{"compound": "Sn₃Pb₃Se₂Te₄", "space_group": "Pm, #6", "method": "r2SCAN meta-GGA", "remark": "doubtful: the gap is so narrow that the bands may be inverted", "harmonic mean of the directional hole effective masses [m0]": 0.088}
{"compound": "Sr2Li2BiSbTe6", "space_group": "P-1", "system": "2 + 2 superlattice", "method": "DFT (PBEsol)", "harmonic mean of the directional hole effective masses [m0]": 0.523}
{"compound": "Ca₂Sn₄Se₃S₃", "space_group": "P2/c, #13", "system": "2/2 SL", "method": "DFT (PBEsol)", "remark": "doubtful: the gap is so narrow that the bands may be inverted", "harmonic mean of the directional hole effective masses [m0]": 0.155}
{"compound": "Cu₄Ge₂TeSSe₄", "space_group": "Cm, #8", "system": "1/1 SL", "method": "r2SCAN meta-GGA", "remark": "doubtful: the gap is so narrow that the bands may be inverted", "harmonic mean of the directional hole effective masses [m0]": 0.622}
{"compound": "Rb₂K₂AgAuP₂", "space_group": "C2, #5", "system": "1/1 SL", "method": "PBEsol+D3(BJ)", "remark": "doubtful", "harmonic mean of the directional hole effective masses [m0]": 1.868}
{"compound": "wolframite-type magnesium molybdate", "method": "DFT (PBEsol)", "remark": "doubtful", "harmonic mean of the directional hole effective masses [m0]": 2.957}
{"compound": "MgAs₂ (magnesium arsenide)", "space_group": "I4₁22, #98", "method": "SG4", "harmonic mean of the directional hole effective masses [m0]": 0.228, "Voigt–Reuss–Hill shear modulus [GPa]": 14.02, "E_Hill [GPa]": 37.85, "single-crystal elastic constant C11 [GPa]": 44.81, "single-crystal elastic constant C12 [GPa]": 39.00, "single-crystal elastic constant C13 [GPa]": 33.37}
{"compound": "SiGeO₄", "space_group": "I-4, #82", "system": "3/3 SL", "method": "r2SCAN meta-GGA", "remark": "doubtful", "harmonic mean of the directional hole effective masses [m0]": 5.285}
{"compound": "MgZnS2", "space_group": "P3m1", "system": "3 + 3 superlattice", "method": "DFT (PBEsol)", "harmonic mean of the directional hole effective masses [m0]": 0.578, "Voigt–Reuss–Hill shear modulus [GPa]": 23.28, "E_Hill [GPa]": 62.60, "Voigt-Reuss-Hill Poisson ratio ν_VRH": 0.344, "longitudinal wave velocity of the polycrystalline aggregate [km s⁻¹]": 5.655, "speed of sound (shear waves, polycrystal) [km s⁻¹]": 2.757}
{"compound": "scheelite-type barium tungstate", "space_group": "I4₁/a, #88", "method": "r2SCAN meta-GGA", "remark": "doubtful", "harmonic mean of the directional hole effective masses [m0]": 3.053}
{"compound": "CaMgSn₂O₆ (calcium magnesium tin oxide)", "space_group": "Amm2, #38", "system": "1/1 SL", "method": "TPSS", "remark": "doubtful", "harmonic mean of the directional hole effective masses [m0]": 2.515}
{"compound": "NaAgCu₂Zr₂S₆", "space_group": "C2/m, #12", "system": "2/2 SL", "method": "DFT (PBEsol)", "remark": "doubtful", "harmonic mean of the directional hole effective masses [m0]": 0.526}
{"compound": "Ba₂HFI₂", "space_group": "P2₁/m, #11", "system": "2/2 SL", "method": "DFT-LDA", "harmonic mean of the directional hole effective masses [m0]": 1.213}
{"compound": "Cs₃RbSn₄Bi₂Sb₂", "space_group": "Cm, #8", "system": "1/1 SL", "method": "r2SCAN-L", "remark": "doubtful: the gap is so narrow that the bands may be inverted", "harmonic mean of the directional hole effective masses [m0]": 0.243}
{"compound": "RbZnAs (rubidium zinc arsenide)", "space_group": "P6₃/mmc, #194", "method": "HSE06 hybrid DFT", "harmonic mean of the directional hole effective masses [m0]": 0.148}
{"compound": "gadolinium indate", "space_group": "P-3m1, #164", "system": "2/2 SL", "method": "r2SCAN meta-GGA", "harmonic mean of the directional hole effective masses [m0]": 0.813, "largest on-site spin moment [Bohr magnetons]": 6.747}
{"compound": "SrAgBiSe3", "space_group": "P21/m", "method": "r2SCAN meta-GGA", "harmonic mean of the directional hole effective masses [m0]": 1.228}
{"compound": "Ba₂ZrTiO₆ (barium zirconium titanium oxide)", "space_group": "P4mm, #99", "system": "2/2 SL", "method": "DFT (PBEsol)", "remark": "doubtful", "harmonic mean of the directional hole effective masses [m0]": 1.427}
{"compound": "NaCaSb (sodium calcium antimonide)", "space_group": "F-43m, #216", "method": "TASK", "remark": "doubtful", "harmonic mean of the directional hole effective masses [m0]": 1.969}
{"compound": "CsLuTe₂ (cesium lutetium telluride)", "space_group": "R-3m, #166", "method": "r2SCAN meta-GGA", "harmonic mean of the directional hole effective masses [m0]": 0.344}
{"compound": "silver dicyanamide", "space_group": "Cmcm, #63", "method": "rev-vdW-DF2", "remark": "doubtful: it relaxed to a cell whose proportions differ from the given one's by over 8%", "harmonic mean of the directional hole effective masses [m0]": 1.352}
{"compound": "B₂AsP", "space_group": "Pmc2₁, #26", "method": "GFN1-xTB (tight binding)", "harmonic mean of the directional hole effective masses [m0]": 0.277}
{"compound": "LiHg₂InSe₂S₂", "space_group": "C2, #5", "system": "1/1 SL", "method": "TASK", "harmonic mean of the directional hole effective masses [m0]": 0.414}
{"compound": "LiTaO₂ (lithium tantalum oxide)", "space_group": "P6₃/mmc, #194", "method": "TASK", "harmonic mean of the directional hole effective masses [m0]": 0.660}
{"compound": "CaO2", "space_group": "I4/mmm", "method": "r2SCAN meta-GGA", "remark": "doubtful: two programs disagree under PBEsol", "harmonic mean of the directional hole effective masses [m0]": 2.003}
{"compound": "SiGeS₄", "space_group": "I-4, #82", "system": "1/1 SL", "method": "rSCAN", "harmonic mean of the directional hole effective masses [m0]": 1.191}
{"compound": "SrSbO₂Br", "space_group": "P2₁/m, #11", "method": "HSE06 hybrid DFT", "harmonic mean of the directional hole effective masses [m0]": 1.014}
{"compound": "Mg₂GeSiN₄", "space_group": "I-4, #82", "method": "r2SCAN meta-GGA", "remark": "doubtful", "harmonic mean of the directional hole effective masses [m0]": 1.403}
{"compound": "Li₃AgH₄Se₂S₂", "space_group": "P1, #1", "system": "1/1 SL", "method": "LMBJ", "remark": "doubtful", "harmonic mean of the directional hole effective masses [m0]": 1.335}
{"compound": "CuBSeS", "space_group": "I2₁2₁2₁, #24", "system": "1/1 SL", "method": "DFT (PBEsol)", "harmonic mean of the directional hole effective masses [m0]": 0.615, "Voigt–Reuss–Hill shear modulus [GPa]": 57.16, "E_Hill [GPa]": 146.7, "highest Γ-point phonon frequency of the simulation cell [1/cm]": 638.0, "median optical transition energy [eV]": 4.829, "Voigt-Reuss-Hill Poisson ratio ν_VRH": 0.283}
{"compound": "Sr₂MgH₆ (strontium magnesium hydride)", "space_group": "P-3m1, #164", "method": "r2SCAN meta-GGA", "remark": "doubtful", "harmonic mean of the directional hole effective masses [m0]": 0.555}
{"compound": "calcium oxide", "method": "MVS", "harmonic mean of the directional hole effective masses [m0]": 0.885}